Calculated properties

Sr3Pd4Bi2Sb2 (P-3m1), neutral palladium vacancy (3-fold site), 44-atom cell, μi = μi(pure element) / rev-vdW-DF2 (remark: doubtful: it includes the strain energy of another functional's geometry) / defect formation enthalpy ΔHf 0.76 eV
Ca3ZrTa3N8 (R-3m), neutral calcium vacancy, 30-atom cell, μi = μi(pure element) / PET-OMAD-S (machine-learned potential) / defect formation enthalpy ΔHf 3.02 eV
Au4Al3 (I4/mmm), neutral carbon in an interstitial position, 35-atom cell, μi = μi(pure element) / PBEsol / defect formation enthalpy ΔHf 2.37 eV
BaTiF5 (C2/c), neutral fluorine vacancy (site 1 of 3), 42-atom cell, μi = μi(pure element) / PBEsol / defect formation enthalpy ΔHf 6.00 eV
Sc3C2Sb (P63/mmc), neutral carbon vacancy, 36-atom cell, μi = μi(pure element) / MS-B86bl (remark: doubtful: it includes the strain energy of another functional's geometry) / defect formation enthalpy ΔHf -0.29 eV
Ta4IrC2 (P21/m), neutral tantalum vacancy (15-fold site), 28-atom cell, μi = μi(pure element) / PBEsol / defect formation enthalpy ΔHf 3.89 eV
CsNaSe (P4/nmm), neutral Na vacancy, 24-atom cell, from the pure elements / MS0 (remark: doubtful: it includes the strain energy of another functional's geometry) / defect formation enthalpy ΔHf 2.81 eV
La2Zn7Ga (P-4m2), neutral zinc vacancy (site 2 of 5), 30-atom cell, μi = μi(pure element) / r2SCAN / defect formation enthalpy ΔHf 1.16 eV
EuBi2O4Cl (P4/mmm), neutral bismuth-on-europium antisite defect, 32-atom cell, μi = μi(pure element) / MACE-MPA-0 (machine-learned potential) / defect formation enthalpy ΔHf 4.20 eV
YOs3B2 (P6/mmm), neutral osmium-on-yttrium antisite defect, 36-atom cell, μi = μi(pure element) / r2SCAN+SOC (remark: doubtful: it includes the strain energy of another functional's geometry) / defect formation enthalpy ΔHf 3.57 eV
Al6AsSb5 (Cm), neutral Sb-on-Al antisite (site 3 of 6), 48-atom cell, from the pure elements / PET-OMat-S (machine-learned potential) / defect formation enthalpy ΔHf 1.48 eV
Ga5Al2PAs6 (I-4m2), neutral phosphorus-on-arsenic antisite defect (site 2 of 3), 28-atom cell, μi = μi(pure element) / HSE06 (remark: doubtful: it includes the strain energy of another functional's geometry) / defect formation enthalpy ΔHf -0.09 eV
Rh2Pd (P-3m1), neutral rhodium vacancy, supercell size: 27 atoms, chemical potential limit: Pd-rich / PBEsol / defect formation enthalpy ΔHf 1.92 eV
SrCuInS3 (Cmcm), neutral indium-on-strontium antisite defect, 36-atom cell, μi = μi(pure element) / PET-MAD-S 1.6 (machine-learned potential) / defect formation enthalpy ΔHf 4.41 eV
MoPd9Ag2 (P4/mmm), neutral O interstitial, 24-atom cell, from the pure elements / HSE06 (remark: doubtful: it includes the strain energy of another functional's geometry) / defect formation enthalpy ΔHf 0.43 eV
Na3PoF (Pm-3m), neutral sodium vacancy, 40-atom cell, μi = μi(pure element) / PBEsol / defect formation enthalpy ΔHf 2.09 eV
InGa5P6 (Pmm2), neutral indium-on-gallium antisite defect (site 2 of 3), 24-atom cell, μi = μi(pure element) / SevenNet-0 (machine-learned potential) / defect formation enthalpy ΔHf 0.55 eV
Tl2Cr2PbO8 (R-3m), neutral O vacancy (site 1 of 2), 26-atom cell, from the pure elements / LDA (remark: doubtful: it includes the strain energy of another functional's geometry) / defect formation enthalpy ΔHf 4.31 eV
NaTaN2 (I-42d), neutral Ta interstitial, 32-atom cell, from the pure elements / PBEsol / defect formation enthalpy ΔHf 3.51 eV
Pt6AgIn (P4/mmm), neutral platinum-on-indium antisite defect, 32-atom cell, μi = μi(pure element) / PBEsol / defect formation enthalpy ΔHf 1.30 eV
Mg2SiTe4 (I-42m), neutral Mg vacancy, 56-atom cell, from the pure elements / LDA (remark: doubtful: it includes the strain energy of another functional's geometry) / defect formation enthalpy ΔHf 3.64 eV
KNa2AsI6 (R3), neutral K-on-Na antisite (site 2 of 2), 40-atom cell, from the pure elements / HSE06 (remark: doubtful: it includes the strain energy of another functional's geometry) / defect formation enthalpy ΔHf -0.35 eV
YbPt2B (P6222), neutral ytterbium vacancy, 36-atom cell, μi = μi(pure element) / BEEF-vdW (remark: doubtful: it includes the strain energy of another functional's geometry) / defect formation enthalpy ΔHf 3.99 eV
TiTa2NbMo4 (R-3m), neutral titanium-on-tantalum antisite defect, 32-atom cell, μi = μi(pure element) / PET-OMAD-S (machine-learned potential) / defect formation enthalpy ΔHf 0.26 eV
BeInAlSe4 (I-4), neutral Be vacancy, 56-atom cell, from the pure elements / r2SCAN+SOC (remark: doubtful: it includes the strain energy of another functional's geometry) / defect formation enthalpy ΔHf 3.34 eV
YHfCoAs2 (P63mc), neutral arsenic-on-hafnium antisite defect, 30-atom cell, μi = μi(pure element) / WC (remark: doubtful: it includes the strain energy of another functional's geometry) / defect formation enthalpy ΔHf 2.74 eV
Ba2Pd3In (R-3m), neutral palladium-on-indium antisite defect, 24-atom cell, μi = μi(pure element) / LDA (remark: doubtful: it includes the strain energy of another functional's geometry) / defect formation enthalpy ΔHf -0.04 eV
Co2Ag2Cu (R3m), neutral Co vacancy (next to 6 Ag and 6 Co), 35-atom cell, from the pure elements / PET-OMat-S (machine-learned potential) / defect formation enthalpy ΔHf 0.32 eV
alpha-MoB2, neutral boron vacancy, supercell size: 24 atoms, chemical potential limit: Mo-rich / r2SCAN / defect formation enthalpy ΔHf -0.82 eV
AgIn4SbSe8 (R3m), neutral antimony-on-indium antisite defect (4-fold site), 28-atom cell, μi = μi(pure element) / PET-OMat-S (machine-learned potential) / defect formation enthalpy ΔHf 1.02 eV
Ga4Al3Sb7 (R3), neutral antimony vacancy (next to 2 Al and 2 Ga), 28-atom cell, μi = μi(pure element) / PBEsol / defect formation enthalpy ΔHf 3.08 eV
CdSe (R3m), neutral lithium in an interstitial position, supercell size: 24 atoms, chemical potential limit: Se-rich / HSE06 (remark: doubtful: it includes the strain energy of another functional's geometry) / defect formation enthalpy ΔHf 0.20 eV